First-principles data

a-InGaZnO (In:Ga:Zn = 2:1:3), Ga atom (bonded to 4 O; 3.47 Å from the defect) at interstitial H (charge -1; as H on metal; nearest metals Zn at 1.7 Å, In at 1.9 Å, Zn at 2.9 Å, Zn at 3.4 Å and Ga at 3.5 Å) | r2SCAN meta-GGA (remark: not checked against measurements; a learned potential made the glass; usually not the lowest form at this charge; includes a lasting rearrangement of the glass; without the cell's charged background, about 0.2 eV higher per unit of positive charge; with the core hole its sign may differ) | initial-state ΔBE(Ga 1s) vs. the Ga mean in the defect-free film: 0.12 eV | defect-induced initial-state shift in the Ga 1s binding energy of the same atom: -0.03 eV
a-InGaZnO (In:Ga:Zn = 2:3:1), Ga atom (bonded to 5 O; 3.56 Å from the defect) at an O vacancy (charge +2; the missing O was bonded to 1 In, 2 Ga and 1 Zn; nearest metals Zn at 2.2 Å, Ga at 2.3 Å, Ga at 2.3 Å, In at 2.5 Å and Ga at 3.3 Å) | r2SCAN meta-GGA (remark: not checked against measurements; a learned potential made the glass; includes a lasting rearrangement of the glass; without the cell's charged background, about 0.2 eV higher per unit of positive charge; with the core hole its sign may differ) | initial-state ΔBE(Ga 1s) vs. the Ga mean in the defect-free film: 0.22 eV | defect-induced initial-state shift in the Ga 1s binding energy of the same atom: 0.02 eV
amorphous GaZnO_x (Ga/Zn = 2/1), Ga atom (bonded to 4 O; 3.30 Å from the defect) at interstitial H (charge -1; as a hydroxyl; nearest metals Ga at 2.4 Å, Zn at 2.5 Å, Zn at 2.7 Å, Ga at 3.2 Å and Ga at 3.2 Å) | r2SCAN meta-GGA (remark: not checked against measurements; a learned potential made the glass; metals trap two of the electrons; without the cell's charged background, about 0.2 eV higher per unit of positive charge; with the core hole its sign may differ) | initial-state ΔBE(Ga 1s) vs. the Ga mean in the defect-free film: -0.12 eV | defect-induced initial-state shift in the Ga 1s binding energy of the same atom: -0.36 eV
amorphous GaZnO_x (Ga/Zn = 5/1), Ga atom (bonded to 4 O; 3.96 Å from the defect) at an O vacancy with one H 2.8 Å away (charge -1; as H on metal; the missing O was bonded to 3 Ga; the metals nearest to the vacant site are Ga at 1.5 Å, Ga at 1.6 Å, Ga at 2.3 Å, Ga at 2.9 Å and Ga at 3.1 Å) | r2SCAN meta-GGA (remark: not checked against measurements; a learned potential made the glass; metals trap two of the electrons; without the cell's charged background, about 0.2 eV higher per unit of positive charge; with the core hole its sign may differ) | initial-state ΔBE(Ga 1s) vs. the Ga mean in the defect-free film: -0.42 eV | defect-induced initial-state shift in the Ga 1s binding energy of the same atom: -0.11 eV